Calculated properties

One CO molecule in phosphorus-doped oxide (PSG) with 1 P per 8 Si (Si32P4O74 cell) (at one cell's lowest site, centred 2.93 Å from the nearest atom of the undisturbed glass, closest contact C to O 2.82 Å) was studied in r²SCAN+rVV10 (remark: not checked against measurements; the glass is a bond-switching model), where its binding energy of the dissolved species in the host (free gas as zero, negative if bound) equals -0.29 eV and its E_sol(with ZPE) − E_sol(without ZPE) equals 0.04 eV. Within r²SCAN-D4//rev-vdW-DF2, RhF6 as a crystalline solid (molecular crystal, space group Pnma, 4 formula units per primitive cell, hypothetical packing copied from the Ir analogue) (remark: the same calculation in rev-vdW-DF2 missed its lab check on differences between like compounds; melting and decomposition are ignored) is found to have a log₁₀(P_sat/Pa) at -150 °C of -5.1, a log₁₀(P_sat/Pa) at -100 °C of 0.2, a log₁₀(P_sat/Pa) at -50 °C of 3.1, a log₁₀(P_sat/Pa) at 25 °C of 5.5 and a temperature for a sublimation pressure of 1 Torr of 203 K. gaseous NiHCl (name: chlorohydridonickel) was studied in binary-encounter-Bethe (BEB) theory on Hartree-Fock orbitals with an ωB97M-V threshold (remark: not checked against measurements; Hartree-Fock's electronic state may differ from DFT's), where its σ_ion (total, electron impact, 100 eV) equals 6.43 Å², its σ_ion (total, electron impact, 200 eV) equals 5.27 Å², its σ_ion (total, electron impact, 500 eV) equals 3.29 Å² and its σ_ion (total, electron impact, 1000 eV) equals 2.07 Å². Within DFT (r2SCAN), near-interface W_Ga with added H in a-SiO2/a-InGaZnO4 (model 2) (6.8 Å into the amorphous InGaZnO4 from interface 1) (remark: one site in one model; includes a wider rearrangement of the stack; an unsure charge correction; not checked against measurements) is found to have a binding energy of H relative to a free H atom (positive if bound), Fermi level at the VBM of amorphous InGaZnO4 of 5.08 eV, an Eb(H) at EF = midgap of a-InGaZnO4 (vs. free H atom, Eb > 0 means bound) of 4.32 eV and an energy released on binding a free H atom, with the Fermi level at the conduction-band minimum of amorphous InGaZnO4 of 3.57 eV. SiF3I(ads) → SiF3(ads) + I(ads) on tetragonal MoSi2(110) (Mo/Si termination) was studied in rev-vdW-DF2 (remark: this method missed its lab check; DFT didn't follow the whole path), where its activation barrier relative to the adsorbed reactant equals 0.13 eV and its transition-state energy relative to the gas-phase reactant equals -0.66 eV. Within LDA + Kubo-Greenwood on PBEsol geometries, a random distribution of platinum vacancies in PtAl (space group P213) (6.2 per 100 lattice sites, or 12% of the Pt sites, atoms at rest, averaged over directions) (remark: not checked against measurements; the host has few or slow carriers, so it may be off severalfold; spin-orbit coupling, which is left out, would probably raise it) is found to have a residual (zero-temperature) resistivity of 120 μΩ cm and a specific residual resistivity of the defects ρ0/c of 19 μΩ cm per % of sites. Within hybrid DFT (HSE06), polar orthorhombic (Pca21) Hf0.75Zr0.25O2 with Ba on 3.12% of the cation sites and compensating vacancies on 1.56% of the O sites (stress-free, one quasi-random Hf23Zr8BaO63 cell) (remark: not checked against measurements) is found to have an orientationally averaged ε∞ of 4.46. Within ωB97M-V//ωB97X-D3(BJ), the gas-phase dissociative ionization e⁻ + BH(OMe) → B(OMe)⁺ + H + 2 e⁻ (remark: not checked against measurements) is found to have a reaction threshold energy from thermochemistry at 0 K of 11.28 eV. Within PBEsol + Landauer transport, the Σ57 (871)[-111] symmetric tilt grain boundary in bcc Ta (remark: the same calculation in r2SCAN missed its lab check) is found to have a Sharvin-corrected specific resistance of 0.428 fΩ m², a mean electron reflection probability of 43.0 % and a Landauer conductance per unit area of 1.004 ×10¹⁵ S/m². An inhibitor layer of trimethoxy(propyl)silane (bound by Si(nPr)(OMe)3 → SiC5H13O2* + CH3O*) on amorphous MoO3 with 4.1 OH per nm² (a model of molybdenum's native oxide) (1.46 nm² cell) was studied in r²SCAN+rVV10 (remark: this method missed its lab check on layers' densities and losses; not fully relaxed; one patch of a glass that a learned potential made; the reference surface relaxed to a lower form), where its θ_sat, until sites run out or further molecules gain over 0.5 eV less than the first equals 1.4 molecules per nm². F_O–C_O in HfZrO4 (space group Pc) (an ordered alloy, in its lowest form at each charge) was studied in hybrid DFT (HSE06) (remark: not checked against measurements), where its lowest of the three principal elastic dipole components, charge -1, Fermi level pinned to the VBM (positive = lattice dilation) equals 2.5 eV, its middle of the three eigenvalues of the elastic dipole P, charge state q = -1, Fermi level pinned at the VBM, P > 0 for expansion equals 12.1 eV and its largest principal value of the elastic dipole tensor in charge state -1 with the Fermi level at the VBM (positive for lattice expansion) equals 14.5 eV. Within DFT (PBEsol), the bcc Mo(110)/S (12.5 atoms/nm²)/bcc Mo(110) interface (listed from the bottom up, close-packed rows parallel) (remark: the same calculation in r2SCAN missed its lab check; an idealized interface) is found to have a W_sep (weakest cleavage plane) of 0.98 J m⁻². Within DFT-LDA, anatase TiO2 with 1 Al for Ti and 1 V for Ti in 16 formula units (lowest arrangement found, stress-free, space group P1, the ideal anatase cell's axes a ≤ b, single domain at 0 K and fixed strain) (remark: the same calculation in r2SCAN+rVV10 missed its lab check; seems to include a switch that may be irreversible; the cell is polar, so this may be a frozen ferroelectric's response) is found to have a large-signal εr (E ∥ a, ±1 MV/cm) of 86.7, an induced polarization along the a axis at 1 MV/cm for the stiffer field polarity of 4.20 μC cm⁻², a capacitive energy density at an a-axis electric field of 1 MV/cm with the stiffer polarity of 2.05 J/cm³, a field-induced polarization along a at 1 MV/cm (softer sense) of 10.99 μC cm⁻² and a Wst (1 MV/cm, E ∥ a, softer sense) of 2.60 J/cm³. The Co_Al defect in Ru2Al3 (space group I4/mmm) (the 2a Al site) was studied in DFT (PBEsol) (remark: it's magnetic in only some functionals), where its on-site magnetic moment of the Co point defect, component along the net moment of the supercell equals 1.44 μ_B. 2H-MoSe2 (P63/mmc) with V on 12.5% of the Mo sites (2.0×10²¹ cm⁻³) (bulk layered crystal, periodic array of neutral dopants, at the undoped r2SCAN+rVV10 lattice, no spin-orbit coupling) was studied in r²SCAN on r²SCAN+rVV10 geometries (remark: not checked against measurements), where its shift of the valence band maximum on doping, referenced to the host atomic cores equals 0.205 eV, its remaining spectral weight at the top of the valence band equals 85 %, its fraction of the valence band edge state on vanadium equals 20 %, its valence band edge spin splitting (minority minus majority) equals 0.176 eV, its CBM shift upon doping, with host-core alignment equals 0.090 eV and its band-unfolding weight of the CBM state equals 96 %. the electron-impact fragmentation of Hf(SiCl3)Cl3 gas into a rearranged Hf(SiCl3)Cl2⁺ cation and the atomic anion Cl⁻ was studied in r²SCAN-D4//ωB97X-D3(BJ) (remark: not checked against measurements), where its reaction threshold energy from thermochemistry at 0 K equals 7.97 eV. Within r²SCAN+rVV10, the HCHO/Ge(100) adsorption system, bare p(2×2) substrate with buckled dimers (coverage 0.78 per nm², intact) is found to have a shortest bond length between an C atom of the adsorbate and an Ge atom of the surface of 2.05 Å, a shortest bond length between an O atom of the adsorbate and an Ge atom of the surface of 1.84 Å, a largest change in C-O bond length on adsorption of 0.225 Å and a largest change in C-H bond length on adsorption of -0.016 Å. The reaction O-H* + HfCp(NMe2)3 → O-Hf(C5H5)(NMe2)2* + HNMe2 (HfCp(NMe2)3 = (cyclopentadienyl)tris(dimethylamido)hafnium) at a full inhibitor layer of methanesulfonic acid (bound by MeSO3H + OH* → CH3SO3* + H2O; 4.2 per nm²), less one molecule per cell, on amorphous HfO2 surface with an OH density of 6.7 nm⁻² (1.19 nm² cell) was studied in rev-vdW-DF2//r²SCAN+rVV10 (remark: not checked against measurements; one patch of a glass that a learned potential made; the reference layer relaxed to a lower form), where its reaction energy between isolated reactants and isolated products equals 0.43 eV. Within HSE06 on r²SCAN geometries, an O atom (bonded to 2 In and 1 Zn; to 2 In and 2 Zn without the defect; 2.30 Å from the defect) at an O vacancy (charge +2; the missing O was bonded to 4 In; nearest metals In at 2.4 Å, In at 2.4 Å, In at 2.5 Å, In at 2.7 Å and Zn at 3.0 Å) in a-In-Zn-O (cation ratio In:Zn = 1:2) (remark: such values missed their lab check; a learned potential made the glass; the structure isn't a minimum in HSE06) is found to have a ¹⁷O quadrupolar coupling constant C_Q of 3.04 MHz. H3PO4-mediated Si–N bond cleavage in the Si(OH)F2-NHSiH3 cluster model of SiN_x in water (3 further explicit waters, etchant at 1 mol/L, associative path) was studied in ωB97M-V/SMD//B3LYP-D4 (remark: this method missed its lab check), where its reactant-complex free energy at 25 °C, referenced to the free reactants equals 20.0 kJ/mol, its first transition-state free energy referenced to the reactants at infinite separation (silicon–oxygen bond formation, 25 °C) equals 25.5 kJ/mol, its free-energy difference at 25 °C (first intermediate, an adduct, minus separated reactants) equals 16.9 kJ/mol, its ΔG(separated reactants → TS2) at 25 °C (H transfer) equals 32.7 kJ/mol, its Gibbs free energy of the second intermediate (adduct) relative to the separated reactants at 25 °C equals 1.8 kJ/mol and its Gibbs free energy of the product complex relative to the separated reactants at 25 °C equals -24.6 kJ/mol. Within DFT-LDA, perovskite LaAlO3 ((110) film at +2% biaxial strain, space group C2/c, pseudocubic axes a ≤ b) (remark: the same calculation in PBEsol on the r2SCAN+rVV10 structure missed its lab check) is found to have an a-axis high-frequency permittivity ε∞ of 4.71, an ion-clamped dielectric constant along b of 4.71 and an optical dielectric constant along the c axis of 4.79. Within r²SCAN+rVV10, rutile-phase TiO2 containing 1 Al and 1 Ta in place of Ti atoms per 16 formula units (lowest arrangement found, stress-free, space group Fmmm) (remark: not checked against measurements) is found to have an effective CN of Ta atoms of 6, a Δr_max(Ta) from the ideal site of 0.00 Å, a mean Al–X distance (X = bonded atom) of 1.911 Å, a smallest nearest-neighbor distance around Al of 1.903 Å, an effective CN of Al atoms of 6 and a Δr_max(Al) from the ideal site of 0.00 Å. the dissociative attachment process e + AlOF → F⁻ + AlO in the gas phase was studied in B2GP-PLYP-D3(BJ)//ωB97X-D3(BJ) (remark: not checked against measurements), where its reaction threshold energy from thermochemistry at 0 K equals 2.72 eV. The Ru_Si defect in 3C-SiC (space group F-43m) was studied in DFT (r2SCAN), where its net atomic charge of Ru from Bader analysis, defect charge state +2 equals 1.02 e, its net atomic charge of Ru from Bader analysis, defect charge state +1 equals 0.90 e and its net atomic charge of Ru from Bader analysis, defect charge state 0 equals 0.76 e.